Task: estimate the r²SCAN result for Ta4Nb3 [R-3m].
Answer: lattice constant a 4.676 Å, lattice constant c 19.99 Å, density 13.19 g/cm³, mean distance to the nearest neighbour 2.836 Å and shortest distance between two atoms 2.816 Å

Task: estimate the r²SCAN result for orthorhombic Ru2Rh3CoAl6 [Fmmm] (remark: doubtful).
Answer: density of states within about 0.4 eV of the Fermi level 0.259 states/eV per atom

Q: What does HSE give for orthorhombic SrLaCuTe3 [Cmcm]?
A: The computed widest gap near the Fermi level is 1.397 eV and the computed gap between filled and empty levels is 1.397 eV.

Q: What does PBEsol+DMFT give for a (10-10) slab of trigonal WCo4Al [P-3m1] (d_slab = 8.0 Å)?
A: The computed band gap is 0.00 eV.

Q: What does SCAN+rVV10 give for Ti4Ru5Si [P4/mmm] (remark: doubtful: it includes the strain energy of another functional's geometry)?
A: The energy of formation is -0.91 eV per atom.

Q: What does r2SCAN+D3(BJ) give for an Ir_Cd center in chalcopyrite CdSiAs2 [I-42d] (substitution level 1/10)?
A: The computed widest gap near the Fermi level is 0.451 eV and the computed gap between filled and empty levels is 0.000 eV.
When undoped CdSiAs2 (chalcopyrite, I-42d) is measured, the band gap is 1.55 eV (298 K, direct).

Task: estimate the r2SCAN+rVV10 result for a (100) slab of tetragonal Mg2SnSiP4 [I-4] (d_slab = 5.8 Å).
Answer: ionization potential 5.03 eV

Q: What does r²SCAN give for a Sc_Pd center in pyrite-type PdN2 [Pa-3] (substitution level 1/8) (remark: doubtful)?
A: The lattice constant a is 4.999 Å, the mean distance from the doped site to its 6 nearest neighbours is 2.233 Å and the change in volume per atom is -1.523 %.

Task: estimate the GGA-PBEsol result for a neutral Va_N center in hexagonal Ti2NAs [P63/mmc] (supercell size: 32 atoms, reference: pure elements).
Answer: defect formation energy 4.54 eV

Task: estimate the HSE result for a (100) slab of monoclinic Pd4AuSn [C2/m] (d_slab = 12.5 Å).
Answer: density of states within about 0.2 eV of the Fermi level 0.296 states/eV per atom

Q: What does optB86b-vdW give for an As_S center (site 5 of 6) in trigonal WVS3Te [P3m1] (substitution level 1/18)?
A: The density of states within about 0.4 eV of the Fermi level is 0.378 states/eV per atom, the spin polarisation near the Fermi level is -10.24 %, the net spin moment of the cell is 2.27 μB and the largest spin moment on one atom is 0.654 μB.

Q: What does vdW-DF3-opt1 give for a neutral Au_Sn center in cubic SrAu4Sn [F-43m] (supercell size: 24 atoms, reference: pure elements) (remark: doubtful: it includes the strain energy of another functional's geometry)?
A: The defect formation energy is 0.17 eV.

Task: estimate the GGA-PBEsol result for tetragonal YCo2Si2 [I4/mmm].
Answer: density of states within about 0.2 eV of the Fermi level 0.569 states/eV per atom

Q: What does GGA-PBEsol give for tetragonal IrRhCoAl3 [P4mm]?
A: The transverse speed of sound in a polycrystal is 3.582 km/s and the elastic Debye temperature is 509.4 K.

Q: What does r²SCAN give for hexagonal Nb4WC2N3 [P-6m2]?
A: The lattice constant a is 2.966 Å and the lattice constant c is 14.39 Å.

Task: estimate the r²SCAN result for a Ba_Sr center (15-fold site) in monoclinic Sr3Ir2Ga4 [C2/m] (substitution level 1/12).
Answer: density of states within about 0.4 eV of the Fermi level 0.550 states/eV per atom

Task: estimate the HSE result for a (100) slab of tetragonal GdOs2Si2 [I4/mmm] (d_slab = 6.2 Å).
Answer: net moment 1.44 μB per atom

Q: What does HISS give for a (10-11) slab of rhombohedral LaY4Al2 [R-3m] (d_slab = 9.0 Å)?
A: The density of states within about 0.2 eV of the Fermi level is 0.853 states/eV per atom.

Task: estimate the LDA result for a (100) slab of orthorhombic CaPtH4 [Immm] (d_slab = 3.9 Å).
Answer: ionization potential 6.25 eV

Q: What does HSE give for Ni substituting for Ca in CaAl2O4 [P21/m] (1 in 4)?
A: The substitution energy is 4.65 eV.

Task: estimate the SCAN0 result for a neutral O vacancy (next to 1 Mn and 1 W) in Ba3Mn2WO9 [P-3m1] (30-atom cell) (remark: doubtful: the moment doesn't fit the electron count, so bands are partly filled on this k-mesh).
Answer: computed gap between filled and empty levels 0.000 eV, net spin moment of the cell 17 μB and largest spin moment on one atom 4.248 μB

Task: estimate the SOGGA result for a (100) slab of tetragonal LaAu2In2 [I4/mmm] (d_slab = 4.4 Å).
Answer: work function 4.18 eV

Q: What does HSE12s give for a Cl_O center (site 1 of 3) in monoclinic Ca2Co3O8 [C2/m] (substitution level 1/16)?
A: The net spin moment of the cell is 5 μB.

Task: estimate the r²SCAN result for a Zn_Cu center in hexagonal Pt2AuCu [P63/mmc] (25% Zn-doped).
Answer: lattice constant a 2.782 Å, lattice constant c 18.04 Å, mean distance from the doped site to its 12 nearest neighbours 2.693 Å and change in volume per atom 0.627 %

Task: estimate the AM05 result for trigonal Y3AuAl3Si2 [P31m].
Answer: density of states within about 0.4 eV of the Fermi level 0.455 states/eV per atom

Q: What does GGA-PBEsol give for a (010) slab of monoclinic CuSnSbSe3 [P21/m] (d_slab = 6.0 Å)?
A: The ionization potential is 4.90 eV.

Task: estimate the PET-MAD-S 1.6 (machine-learned potential) result for the (0001) surface of CdSb2 [P-3m1] (11.0 Å film).
Answer: surface energy 0.96 J/m²

Q: What does r²SCAN give for a Si_Sb center (8-fold site) in orthorhombic CaZn2Sb2 [Amm2] (substitution level 1/12)?
A: The substitution energy is 1.06 eV.

Q: What does HISS+SOC give for a (010) film of Li2PbO3 (about 14 Å thick)?
A: The computed band gap is 3.13 eV.

Task: estimate the r²SCAN result for a (101) slab of tetragonal BaRh2B2 [I4/mmm] (d_slab = 3.7 Å) (remark: doubtful).
Answer: density of states within about 0.2 eV of the Fermi level 0.578 states/eV per atom

Task: estimate the LDA result for a Ta_Ti center in tetragonal TiMnCu4Ga2 [P4/mmm] (substitution level 1/4).
Answer: density of states within about 0.4 eV of the Fermi level 0.387 states/eV per atom, spin polarisation near the Fermi level 4.51 %, net spin moment of the cell 15.24 μB and largest spin moment on one atom 3.419 μB

Q: What does HSE give for the (100) surface of LaRuFeP2 [I-4m2] (7.8 Å film)?
A: The density of states within about 0.2 eV of the Fermi level is 0.414 states/eV per atom.